Relaxed structures from a DFT study of an adlayer of Me-amd on Al/Ru-terminated RuAl(110)

They can include metastable forms and reference structures, such as a clean host or a free molecule. Learned potentials proposed many of the starting structures, and made any amorphous part.

A slab (32 Al, 20 C, 45 H, 10 N and 32 Ru atoms), relaxed in rev-vdW-DF2 with the first 32 atoms held:
139
Lattice="10.3674 0 0 -3.4558 9.7744 0 0 0 27.5" pbc="T T F"
Ru 0.864 1.222 6
Al 3.456 1.222 6
Ru 6.048 1.222 6
Al 8.639 1.222 6
Al 0 3.665 6
Ru 2.592 3.665 6
Al 5.184 3.665 6
Ru 7.776 3.665 6
Ru -0.864 6.109 6
Al 1.728 6.109 6
Ru 4.32 6.109 6
Al 6.912 6.109 6
Al -1.728 8.553 6
Ru 0.864 8.553 6
Al 3.456 8.553 6
Ru 6.048 8.553 6
Al 0 0 8.116
Ru 2.592 0 8.116
Al 5.184 0 8.116
Ru 7.776 0 8.116
Ru -0.864 2.444 8.116
Al 1.728 2.444 8.116
Ru 4.32 2.444 8.116
Al 6.912 2.444 8.116
Al -1.728 4.887 8.116
Ru 0.864 4.887 8.116
Al 3.456 4.887 8.116
Ru 6.048 4.887 8.116
Ru -2.592 7.331 8.116
Al 0 7.331 8.116
Ru 2.592 7.331 8.116
Al 5.184 7.331 8.116
Ru 0.863 1.221 10.201
Al 8.611 1.209 10.199
Al 3.47 1.261 10.218
Al 5.15 3.63 10.21
Ru 7.728 3.637 10.227
Al -0.008 3.691 10.192
Ru 2.566 3.666 10.165
Ru -0.842 6.139 10.2
Al 1.726 6.128 10.232
Ru 4.351 6.109 10.221
Al 6.928 6.113 10.226
Al -1.745 8.527 10.2
Ru 6.059 8.533 10.19
Al 3.473 8.576 10.201
Ru 6.027 1.198 10.317
Ru 0.871 8.592 10.387
Ru -0.828 2.44 12.235
Al -1.721 4.886 12.169
Al 3.37 4.889 12.161
Al 6.866 9.737 12.212
Ru 2.521 0.021 12.297
Al 1.728 2.492 12.255
Ru 6.047 4.81 12.262
Al 5.296 7.314 12.299
Ru 2.728 7.416 12.288
Ru 7.759 0.022 12.382
Ru 4.273 2.552 12.435
Ru 0.839 4.893 12.359
Ru -2.525 7.297 12.419
Al 0.06 7.329 12.427
Al 6.898 2.376 12.496
Al 5.079 0.058 12.8
N 4.309 7.191 14.094
H 5.367 5.38 14.214
N 0.24 6.388 14.199
N 6.75 3.237 14.296
H 8.839 3.51 14.289
N 2.327 0.007 14.356
H 2.271 6.722 14.397
N -2.01 6.877 14.422
N 4.722 9.43 14.442
N 4.481 2.835 14.526
H 3.599 5.218 14.464
H -3.185 9.459 14.482
H 0.782 1.362 14.665
H 9.131 1.464 14.733
C 4.463 5.859 14.668
N 1.132 9.603 14.72
H 2.439 2.485 14.812
H 6.507 7.675 14.807
C 1.051 0.32 14.932
C 7.969 3.683 14.961
C -0.894 6.441 14.963
C 1.446 6.376 15.025
C 4.508 8.24 14.966
C 5.636 3.159 15.082
H 7.924 4.751 15.159
C -0.126 9.578 15.188
H 6.405 0.566 15.255
C 8.628 0.71 15.345
C 7.253 7.087 15.335
C 3.302 2.812 15.394
H 1.672 5.367 15.409
H 6.779 6.138 15.631
C 5.554 0.121 15.753
H 3.07 3.813 15.796
H 4.627 5.856 15.753
H 7.796 1.214 15.857
H 8.187 3.16 15.903
H 1.371 7.073 15.875
H 0.977 0.225 16.03
H 9.31 0.35 16.134
H 3.419 2.135 16.252
H 7.531 7.615 16.264
H 2.423 9.007 16.309
C -0.819 5.986 16.405
H 5.173 0.845 16.489
H -0.27 5.033 16.455
C 4.53 8.017 16.463
C 5.775 3.464 16.556
H 6.262 4.438 16.714
C -0.373 9.339 16.666
H 3.742 7.311 16.764
H 5.494 7.64 16.848
H -1.806 5.849 16.853
H -1.285 8.761 16.858
H -0.288 6.703 17.044
H 4.365 8.957 16.999
H 6.418 2.717 17.052
H 4.815 3.479 17.079
H 0.473 8.807 17.119
H 2.943 0.496 17.238
H -0.131 2.423 17.517
N 0.085 0.415 18.006
C -0.313 1.749 18.375
N 7.241 7.966 18.46
H 8.976 1.852 18.634
H 7.404 5.928 18.877
C 6.868 9.183 18.869
H 0.253 2.171 19.233
C 7.073 6.858 19.368
H 6.02 6.692 19.69
H 7.666 6.948 20.304
C 6.298 9.376 20.268
H 5.361 8.807 20.382
H 9.544 0.65 20.504
H 6.991 8.986 21.029

A slab (32 Al, 20 C, 45 H, 10 N and 32 Ru atoms), relaxed in rev-vdW-DF2 with the first 32 atoms held:
139
Lattice="10.3674 0 0 -3.4558 9.7744 0 0 0 27.5" pbc="T T F"
Ru 0.864 1.222 6
Al 3.456 1.222 6
Ru 6.048 1.222 6
Al 8.639 1.222 6
Al 0 3.665 6
Ru 2.592 3.665 6
Al 5.184 3.665 6
Ru 7.776 3.665 6
Ru -0.864 6.109 6
Al 1.728 6.109 6
Ru 4.32 6.109 6
Al 6.912 6.109 6
Al -1.728 8.553 6
Ru 0.864 8.553 6
Al 3.456 8.553 6
Ru 6.048 8.553 6
Al 0 0 8.116
Ru 2.592 0 8.116
Al 5.184 0 8.116
Ru 7.776 0 8.116
Ru -0.864 2.444 8.116
Al 1.728 2.444 8.116
Ru 4.32 2.444 8.116
Al 6.912 2.444 8.116
Al -1.728 4.887 8.116
Ru 0.864 4.887 8.116
Al 3.456 4.887 8.116
Ru 6.048 4.887 8.116
Ru -2.592 7.331 8.116
Al 0 7.331 8.116
Ru 2.592 7.331 8.116
Al 5.184 7.331 8.116
Al 6.954 6.172 10.136
Ru 0.916 1.21 10.243
Ru 6.061 1.242 10.207
Al 8.672 1.269 10.205
Al 5.124 3.608 10.227
Ru -0.837 6.035 10.245
Ru 4.332 6.092 10.188
Al -1.717 8.536 10.232
Ru 0.836 8.547 10.195
Al 3.41 8.52 10.197
Ru 6.003 8.581 10.166
Al 3.466 1.241 10.303
Al -0.021 3.606 10.29
Ru 2.567 3.661 10.252
Ru 7.762 3.719 10.321
Al 1.741 6.121 10.265
Al 5.142 0.03 12.143
Ru 6.046 5.017 12.173
Al -0.007 7.248 12.24
Al 5.108 7.41 12.196
Al -3.415 9.674 12.177
Ru 4.312 9.773 12.215
Al 6.875 2.553 12.304
Al 3.438 4.982 12.268
Ru 7.774 7.24 12.271
Al 1.769 2.307 12.408
Ru 0.929 4.746 12.408
Ru 9.494 2.315 12.471
Ru 2.603 7.373 12.483
Ru -0.825 9.709 12.512
Al -1.622 4.841 12.62
Ru 4.4 2.687 12.662
H 6.761 0.497 13.711
N 7.891 2.303 14.052
H 7.628 6.875 14.062
N 0.373 2.028 14.232
N 5.958 5.483 14.164
H 1.592 9.305 14.24
H 4.677 1.268 14.27
H 0.171 7.903 14.291
H 0.599 6.19 14.38
H 5.885 7.583 14.401
H -3.278 9.682 14.392
C 7.499 0.966 14.463
N 1.289 4.147 14.462
C 6.578 6.736 14.526
H 8.309 0.261 14.641
N 2.227 7.503 14.586
N 4.729 3.584 14.707
N 8.573 4.403 14.69
C 4.483 0.297 14.797
H 2.826 5.503 14.85
C 0.841 7.18 14.797
N -0.371 9.756 14.838
C 0.167 0.818 15.012
C 0.809 3.039 15.011
C 8.129 3.224 15.039
C 5.364 4.711 15.076
H 6.84 0.95 15.343
H -1.369 6.36 15.329
C 2.124 4.882 15.402
H 3.412 2.175 15.531
H 9.602 0.84 15.581
H 6.916 6.814 15.563
N 4.251 8.095 15.564
H 0.977 0.675 15.716
C -1.48 5.354 15.74
C 2.985 7.784 15.687
H 4.985 0.306 15.779
C 4.252 2.806 15.838
H 0.498 7.207 15.835
H 2.668 4.203 16.041
H 1.538 5.522 16.074
C -0.784 9.295 16.069
H 5.052 2.149 16.216
H -0.537 5.096 16.244
N -1.726 8.393 16.2
C 7.883 2.82 16.472
C 0.834 2.873 16.524
C 5.354 5.131 16.536
H 8.105 5.409 16.51
H 6.026 8.679 16.472
H 6.807 2.68 16.648
H 8.352 1.854 16.698
H 3.938 3.396 16.707
H 5.949 6.025 16.711
C 4.976 8.505 16.741
H 0.019 2.238 16.875
H 1.769 2.407 16.867
H 4.327 5.374 16.851
H 0.752 3.841 17.031
C 2.427 7.738 17.107
H 4.012 0.884 17.231
H 8.256 3.557 17.186
H 5.726 4.345 17.205
H 1.385 7.436 17.217
H 4.589 9.451 17.184
C 3.245 0.121 17.357
H 7.487 7.239 17.512
C -2.107 8.02 17.547
H 4.974 7.772 17.574
H 2.537 8.727 17.581
H 3.038 7.044 17.707
H 2.41 0.578 17.916
H 0.197 9.118 18.02
H -1.27 7.605 18.148
H -2.538 8.852 18.144

A slab (32 Al and 32 Ru atoms), relaxed in rev-vdW-DF2 with the first 32 atoms held:
64
Lattice="10.3674 0 0 -3.4558 9.7744 0 0 0 27.5" pbc="T T F"
Ru 0.864 1.222 6
Al 3.456 1.222 6
Ru 6.048 1.222 6
Al 8.639 1.222 6
Al 0 3.665 6
Ru 2.592 3.665 6
Al 5.184 3.665 6
Ru 7.776 3.665 6
Ru -0.864 6.109 6
Al 1.728 6.109 6
Ru 4.32 6.109 6
Al 6.912 6.109 6
Al -1.728 8.553 6
Ru 0.864 8.553 6
Al 3.456 8.553 6
Ru 6.048 8.553 6
Al 0 0 8.116
Ru 2.592 0 8.116
Al 5.184 0 8.116
Ru 7.776 0 8.116
Ru -0.864 2.444 8.116
Al 1.728 2.444 8.116
Ru 4.32 2.444 8.116
Al 6.912 2.444 8.116
Al -1.728 4.887 8.116
Ru 0.864 4.887 8.116
Al 3.456 4.887 8.116
Ru 6.048 4.887 8.116
Ru -2.592 7.331 8.116
Al 0 7.331 8.116
Ru 2.592 7.331 8.116
Al 5.184 7.331 8.116
Ru 0.864 1.222 10.21
Al 3.456 1.222 10.214
Ru 6.048 1.222 10.21
Al 8.64 1.222 10.214
Al 0 3.666 10.214
Ru 2.592 3.666 10.21
Al 5.184 3.665 10.213
Ru 7.776 3.665 10.21
Ru -0.864 6.109 10.21
Al 1.728 6.109 10.214
Ru 4.32 6.109 10.21
Al 6.912 6.109 10.214
Al -1.728 8.553 10.213
Ru 0.864 8.553 10.21
Al 3.456 8.553 10.213
Ru 6.048 8.553 10.21
Al 5.181 0.002 12.335
Al 10.365 0.001 12.336
Ru -0.863 2.445 12.306
Al 1.729 2.443 12.335
Ru 4.321 2.446 12.305
Al 6.913 2.442 12.335
Al -1.729 4.888 12.335
Ru 0.864 4.886 12.306
Al 3.454 4.889 12.335
Ru 6.047 4.885 12.305
Ru -2.59 7.333 12.306
Al 0.003 7.33 12.336
Ru 2.594 7.334 12.306
Al 5.187 7.329 12.335
Ru -0.866 9.773 12.306
Ru 4.318 9.772 12.305
